Calculated properties

Task: estimate the LDA result for Ca and Ge co-doped wurtzite GaN (16.7% and 16.7% of cation sites, respectively) (stress-free, one quasi-random Ga32Ca8Ge8N48 cell, uniform polarization reversal through the layered hexagonal structure) (remark: not checked against measurements).
Answer: switching barrier 366.5 meV per formula unit, energy of the reversed state relative to the start, with the dopants left in place -2.0 meV per formula unit and spontaneous polarization (half the charge switched along c) 127.6 μC/cm²

Task: estimate the ωB97M-V/SMD//B3LYP-D4 result for the aqueous cleavage of the Si-O bond of Si(OH)-O at a corner of the prism Si6O9, on the edge between its two triangles, whose other corners bear H (a cluster model of SiO2) by F⁻ (3 further explicit waters, etchant at 1 mol/L, associative path) (remark: this method missed its lab check).
Answer: gas-phase electronic part of the Gibbs energy barrier at 25 °C -116.2 kJ/mol, continuum solvation part of the Gibbs energy barrier at 25 °C 97.5 kJ/mol, zero-point part of the Gibbs energy barrier at 25 °C 14.6 kJ/mol, thermal enthalpy part of the Gibbs energy barrier at 25 °C -4.7 kJ/mol and entropic (-TΔS) part of the Gibbs energy barrier at 25 °C 67.8 kJ/mol

Task: estimate the HSE06 result for N on Al's site in wurtzite AlN in P63mc (net spin 0 μB at charge 0 and 1 μB at charge -1, in a metastable form at charge -1) (remark: a lower electronic state was found; such energies were too low in their lab check).
Answer: vertical emission energy if radiative (electron capture at charge 0) 0.13 eV, vertical photoionization energy (electron release from charge -1) 3.89 eV, vertical emission energy if radiative (hole capture at charge -1) 1.70 eV and vertical photoionization energy (hole release from charge 0) 5.47 eV

Q: What does rev-vdW-DF2 give for the band of the O-H stretch of OH bonded to Ru and Si (one mode per cell) at the reacting site after the step O-H* + Ru(EtCp)(dmpd) → O-Ru(EtCp)* + Hdmpd (dmpd = 2,4-dimethylpentadienyl) on α-cristobalite SiO2(101) with a single-silanol density of 4.9 nm⁻² (1.6 nm² cell) (remark: not checked against measurements; the product may have lower forms)?
A: The infrared intensity (per cell, field normal to the surface) is 6.4 km/mol.

Q: What does HSE06 give for Mo3CoB3 in Cmcm, no. 63 (r2SCAN structure, axes a < b < c)?
A: The ballistic conductance per area (across the (111) plane) is 0.458 ×10¹⁵ S/m².

Q: What does LAK ΔSCF on r²SCAN geometries give for an O atom (bonded to 1 W at 1.85 Å and 1 Hf at 1.95 Å with an angle of 127°; 2.7 Å from the defect's centre; 1.5 Å into the orthorhombic Hf0.5Zr0.5O2 from the electrode's outer plane that the polarization points away from) at F on O's site (1.9 Å into the orthorhombic Hf0.5Zr0.5O2 from the electrode's outer plane that the polarization points away from) in a stack of W(001)/Hf0.5Zr0.5O2 (orthorhombic)/W(001) + 6.0 O/nm² (remark: atoms' shifts narrowly missed their lab check; one small model of the interface; the stack has a lower, rebuilt form)?
A: The core-level O 1s binding-energy shift (relative to the same atom without the defect) is 0.37 eV.

Task: estimate the r²SCAN on r²SCAN+rVV10 geometries result for cerium substituted on the hafnium site at the 180° domain wall on (010) in ferroelectric Pca2_1 HfO2 (with the tetragonal pattern reversed and the polar layers in register, which is locally Pbca, charge 0, defect at (0, 0, 0) of the non-polar parent's cell, one defect per 53 Å² of wall, wall moving with oxygen crossing the cation plane) (remark: not checked against measurements).
Answer: barrier for the wall to step through the defect (easier direction) 0.925 eV, barrier for the wall to step through the defect (harder direction) 0.974 eV, highest overall climb for the wall to pass the defect (easier direction) 0.956 eV, highest overall climb for the wall to pass the defect (harder direction) 0.974 eV and barrier for the same area of wall without the defect 0.856 eV

Q: What does transition-state theory on PBE0-D3(BJ) give for the gas-phase reaction ZnH(NEtMe) → Zn + HNEtMe (remark: not checked against measurements)?
A: The log10 of the high-pressure rate constant in s⁻¹ (200 °C) is -12.8, the log10 of the high-pressure rate constant in s⁻¹ (300 °C) is -8.2 and the log10 of the high-pressure rate constant in s⁻¹ (400 °C) is -5.0.

Q: What does PBE0-D3(BJ)//ωB97X-D3(BJ) give for gas-phase negative ion formation via e⁻ + CFCl → CF + Cl⁻ (remark: not checked against measurements)?
A: The thermochemical threshold energy at 0 K is -0.06 eV.

Q: What does r²SCAN+rVV10 give for the reaction aniline → NHPh* + H* (by N-H scission, opening one of the surface's Si-Si bonds) on Cl-capped silicon (100)-(2×1) surface, one Cl on each atom of the dimers (1.18 nm² cell) (remark: not checked against measurements)?
A: The reaction energy (from the separated reactants to the adsorbed products, with the surface annealed) is 0.14 eV.

Task: estimate the DD-r²SCAN result for a substitutional Ag impurity at the Si site in 4H-silicon carbide (on the hexagonal site of Si, net spin 2 μB at charge -1 and 1 μB at charge -2) (remark: the spin is unsure; such values missed their lab check).
Answer: vertical emission energy if radiative (electron capture at charge -1) 1.04 eV, vertical photoionization energy (electron release from charge -2) 1.59 eV, vertical emission energy if radiative (hole capture at charge -2) 1.91 eV and vertical photoionization energy (hole release from charge -1) 2.47 eV

Q: What does PBEsol ΔSCF on r²SCAN+rVV10 geometries give for a C atom (bonded to 3 H and Zr; one of 2 alike) of gaseous bis(cyclopentadienyl)dimethylzirconium (ZrCp2Me2) (isolated molecule) (remark: its lab check passed, but lacked some of these elements)?
A: The core-level C 1s binding energy (from the vacuum level, calibrated to one measured line) is 288.52 eV and the core-level C 1s binding-energy shift (relative to C bonded to 4 H in gaseous CH4) is -2.32 eV.

Task: estimate the ωB97M-V//ωB97X-D3(BJ) result for the electron-induced dipolar dissociation of gaseous Ge(SiH3)2 into Ge(SiH3)⁺ and SiH3⁻ (remark: not checked against measurements).
Answer: thermochemical threshold energy at 0 K 8.49 eV

Task: estimate the ωB97M-V//ωB97X-D3(BJ) result for the gas-phase fragmentation of WO2Cl⁺ to O⁺ and neutral WOCl (remark: not checked against measurements).
Answer: dissociation energy at 0 K 11.19 eV

Q: What does PBEsol on HSE06 geometries give for the complex formed by interstitial O and a substitutional Ge impurity at the Si site in beta-silicon nitride (charge -1, spin 1/2, about C1 symmetry, nucleus: Si with 4 N at 1.71 to 1.74 Å, 2.84 Å from the atom with the most spin) (remark: this charge is never the stable one; the isotropic part lacks core polarization)?
A: The isotropic ²⁹Si hyperfine coupling a is 2.03 MHz and the axial ²⁹Si hyperfine coupling b (A∥ = a + 2b) is -0.98 MHz.

Task: estimate the r²SCAN+rVV10//rev-vdW-DF2 result for an adlayer of Cp on N-terminated ε-TaN(10-11) (1.12 nm² cell) (remark: not checked against measurements; lies above a mixture of thinner and denser layers in rev-vdW-DF2).
Answer: mean formation energy per adsorbate (2.7 per nm², against CH4(g) and H2(g)) 4.48 eV

Task: estimate the rev-vdW-DF2//r²SCAN+rVV10 result for InMe3 adsorbed on chlorinated monoclinic HfO2(-111), with 2.3 terminal Cl and 6.9 bridging Cl per nm² (coverage 0.76 per nm², reacted: split into InCH3 (unbound) and C2H6 (unbound), 2 In-C bonds opened and 1 C-C bond formed) (remark: not checked against measurements; other products may be lower).
Answer: reactive adsorption energy from the gas (negative if exothermic) -0.78 eV

Q: What does HSE06 on r²SCAN+rVV10 geometries give for a rocksalt (RS) Al0.67Sc0.33N supercell with 12.5 substitutional Mg atoms per 100 cation sites and 4.17 compensating vacancies per 100 N sites (stress-free, one quasi-random Al26Sc16Mg6N46 cell) (remark: not checked against measurements)?
A: The highest filled level relative to the wurtzite phase's (aligned at the anions) is 0.60 eV and the lowest empty level relative to the wurtzite phase's (aligned at the anions) is 0.25 eV.

Task: estimate the harmonic transition-state theory on RPBE//rev-vdW-DF2 result for the reaction CH2CO* → CH2* + CO* on Mo(321).
Answer: log10 of the forward rate constant in s⁻¹ (200 °C) 5.4, log10 of the forward rate constant in s⁻¹ (300 °C) 6.8, log10 of the forward rate constant in s⁻¹ (400 °C) 7.8, log10 of the backward rate constant in s⁻¹ (300 °C, per site at unit coverages) 3.6 and log10 of the reaction probability per collision from the gas (300 °C) 0.0

Q: What does HSE06 on r²SCAN geometries give for an O atom (bonded to 1 In and 3 Zn; 3.88 Å from the defect) at interstitial H (charge -1; as a hydroxyl; nearest metals Ga at 2.4 Å, Zn at 2.4 Å, Zn at 2.6 Å, Zn at 2.7 Å and Zn at 2.9 Å) in amorphous In-Ga-Zn oxide (In:Ga:Zn = 2:1:2) (remark: such values missed their lab check; a learned potential made the glass; metals trap two of the electrons, and in HSE06 such forms are almost never as stable as charge +1; includes a lasting rearrangement of the glass)?
A: The quadrupole coupling C_Q of ¹⁷O is -2.64 MHz.

Q: What does HSE06+D3(BJ) give for an O vacancy near the interface of a-HfO2 on ML MoS2 (6.1 Å into the amorphous HfO2 from interface 1, at a site bonded to 3 Hf) (remark: one site in one model; shallow levels aren't counted; includes a wider rearrangement of the stack; a lower structure may be missing)?
A: The stable charge across the gap of monolayer MoS2 is 2 e.

Q: What does r²SCAN+rVV10 give for the etch step *Ti + *NH2 + HCl(g) → *Ti-Cl + NH3(g) (HCl turning NH2 into NH3; once the site has reacted with 2 HCl) on pristine TiN(100) surface (1.16 nm² cell) (remark: not checked against measurements; a better way to the gas may need less; no saddle was found; the barrier from the intact adsorbed state is unknown)?
A: The overall barrier (largest rise from any state to a later one, desorption included) is 1.47 eV.

Task: estimate the r²SCAN+rVV10 result for rhodium cluster (n = 3) on a bare GaN(10-10) substrate (lowest form found, unreacted with the surface) (remark: this method missed its lab check).
Answer: binding energy per atom against isolated adatoms (positive if bound) 0.78 eV, energy to detach one atom as an isolated adatom 0.96 eV, energy per atom relative to the bulk metal 1.86 eV and binding energy per atom against free atoms (positive if bound) 3.93 eV

Q: What does r²SCAN+rVV10 give for an N atom (in C4H12N, which has no bond to the surface; bonded to 3 H and C; donating 2 H bonds to O) of reacted BuNH2 (turned into C4H12N (with H from the slab, with no bond to the surface)) on TiO2(001) (anatase, hydroxylated, terminal OH at 4.7 nm⁻²) (coverage 0.78 per nm²) (remark: the real surface's full reconstruction is left out; other products may be lower)?
A: The shortest bond length N-H is 1.02 Å, the longest bond length N-H is 1.07 Å, the bond length N-C is 1.49 Å, the shortest hydrogen-bond length from H to its acceptor (donated to O) is 1.61 Å and the height above the adsorbate-free surface's top heavy atom is 1.7 Å.

Q: What does r²SCAN+rVV10 give for wurtzite AlN with O on 6.25% of the anion sites and compensating vacancies on 2.08% of the cation sites ((0001) film at +3% biaxial strain, Al47N45O3 cell) (remark: not checked against measurements)?
A: The longitudinal sound speed along c at open circuit is 10.21 km/s.

Q: What does r²SCAN-D4/SMD//B3LYP-D4 with no outer waters give for the aqueous equilibrium [Cr(H2O)6]³⁺ + C3H3N2⁻ ⇌ [Cr(C3H4N2)(OH)(H2O)4]²⁺ + H2O (ligand, in any protonation state: imidazole) (remark: the same calculation in ωB97M-V/SMD missed its lab check; the method's mean absolute error on like measurements is 8.8 log units)?
A: The log10 of the binding constant at 25 °C is 29.1.

Task: estimate the ωB97M-V//r²SCAN+rVV10 result for the reaction GaCl* + F* + HCl(g) → GaCl2* + HF(g) at a top Ga atom (originally bonded to 6 F) on GaF3(01-12) at its sixfold site (2.01 nm² cell) (remark: not checked against measurements; a state may be metastable).
Answer: reaction energy of the ligand's uptake 0.19 eV

Q: What does RPBE on r²SCAN geometries give for titanium vacancy in amorphous Ru50Ti50 (mean over sites) (remark: not checked against measurements; a learned potential made the glass; only 1 site gave a value; sites were chosen for an easy hop of the host's atom)?
A: The barrier for a neighbouring Ti atom to hop in is 0.91 eV.

Task: estimate the PBE0-D3(BJ)/SMD//B3LYP-D4 with no outer waters and a literature proton hydration energy result for the reaction [TaF2(OH)3(H2O)](aq) ⇌ [TaF2(OH)4]⁻(aq) + H⁺(aq) (remark: the same calculation in ωB97M-V/SMD missed its lab check; the method's mean absolute error on like measurements is 4.1 log units).
Answer: pKa at 25 °C 4.6

Task: estimate the HSE06 result for a V atom in place of Mo in an isolated MoS2 monolayer (2H polytype) with both in-plane lattice constants expanded by 2% (remark: such sites, shapes and spins missed their lab check).
Answer: net spin moment (charge +1) 0.0 μB, distance from the V atom to its nearest neighbour, S (charge +1) 2.35 Å, net spin moment (charge 0) 1 μB, distance from the V atom to its nearest neighbour, S (charge 0) 2.37 Å, Bader charge of the V atom (charge 0) 1.49 e and net spin moment (charge -1) 0.0 μB

Q: What does ωB97M-V//ωB97X-D3(BJ) give for the gas-phase dissociation W(CO)5(PH3)⁺ → W(CO)4(PH3)⁺ + CO (remark: not checked against measurements; far from the other functionals)?
A: The dissociation energy at 0 K is 1.74 eV.

Task: estimate the r²SCAN+rVV10 result for a free-standing α-Al2O3(0001) slab (corundum, R-3c) with 8 cation layers (indexed on a 4.8 × 4.8 × 13.0 Å cell, with 1 × (O replaced by NH) on each face per 20 Å² cell) (remark: not checked against measurements).
Answer: surface energy (mean of both faces, relative to the crystal and free NH3 and H2O at 0 K) 3.44 J/m², energy relative to the bulk α (corundum, R-3c) phase and free NH3 and H2O at 0 K 523.7 meV per cation and energy change from the bare film (per O replaced by NH, taking up NH3 and giving off H2O, negative if favorable) 1.567 eV